Simulation summary

Within optB88-vdW//rev-vdW-DF2, CCHCHCHC* on N-precovered Ir(111), 3.9 N nm⁻² (supercell area of 1.03 nm²) (remark: the same calculation in rev-vdW-DF2 missed its lab check on clean surfaces) is found to have a reaction energy of formation from gaseous CH4 and gaseous H2 of 5.27 eV and a ΔΔE_ads vs. clean surface (positive = weaker binding) of 0.79 eV.
Al(iPr-amd)I adsorbed on Al/Cu-terminated θ-CuAl2(101) (iPr-amd: N,N'-diisopropylacetamidinate) was studied in r²SCAN+rVV10//rev-vdW-DF2 (remark: the same calculation in rev-vdW-DF2 missed its lab check), where its formation energy with Al(s), CH4(g), NH3(g), HI(g) and H2(g) as reference species equals 3.76 eV.
Within RPBE//rev-vdW-DF2, CHCHCCH on the (100) surface of rhodium (remark: the same calculation in rev-vdW-DF2 missed its lab check) is found to have a reaction energy of formation from gaseous CH4 and gaseous H2 of 4.72 eV.
Within HISS, interstitial hydrogen near the Al2O3/Ge(001) heterointerface (7.0 Å into the Ge from interface 2, the lower (001) face of Ge against Al2O3, bonded to 2 Ge at charge +1, bonded to 1 Ge at charge -1, Fermi level at the VBM of Ge, against H2 molecules) (remark: one site in one model; not checked against measurements) is found to have a defect formation energy in charge state +1 of 1.16 eV, a defect formation energy in charge state 0 of 1.91 eV and a defect formation energy in charge state -1 of 2.25 eV.
Within RPBE//rev-vdW-DF2, Cu(CF2C(O)CHC(CF3)O) adsorbed on Al/Cu-terminated η2-CuAl(001) (axes b < c < a) (remark: the same calculation in rev-vdW-DF2 missed its lab check) is found to have a formation energy with Cu(s), H2O(g), CH4(g), HF(g) and H2(g) as reference species of 10.23 eV.
carbon interstitial near the interface of nitrided SiO2 on polar 4H-SiC surfaces (5.9 Å into the 4H-SiC from interface 1, the Si face, (0001), of 4H-SiC against nitrided SiO2, bonded to 1 C + 2 Si at charge +2, bonded to 1 C + 3 Si at charge -2, Fermi level at the VBM of 4H-SiC, against graphite) was studied in r2SCAN (remark: one site in one model; its rebonding leaves an atom further out short of a bond; not checked against measurements), where its defect formation energy in charge state -1 equals 8.50 eV and its defect formation energy in charge state -2 equals 10.65 eV.
Within r²SCAN+rVV10//rev-vdW-DF2, Al(N(CH3)2)3F* on RuAl(110) with mixed Al/Ru termination (remark: the same calculation in rev-vdW-DF2 missed its lab check; the slab's lower magnetic state isn't used) is found to have a formation energy with Al(s), CH4(g), NH3(g), HF(g) and H2(g) as reference species of 1.05 eV.
C2H5 on PF3-precovered Ru(0001) (2.9 PF3/nm²) (supercell area of 1.02 nm²) was studied in r²SCAN+rVV10//rev-vdW-DF2 (remark: the same calculation in rev-vdW-DF2 missed its lab check on clean surfaces), where its reaction energy of formation from gaseous CH4 and gaseous H2 equals 0.69 eV and its ΔΔE_ads vs. clean surface (positive = weaker binding) equals -0.03 eV.
atomic Al adsorbed on Al-terminated NiAl(100) was studied in optB88-vdW//rev-vdW-DF2 (remark: the same calculation in rev-vdW-DF2 missed its lab check), where its ΔE_form vs. Al(s) equals -0.61 eV.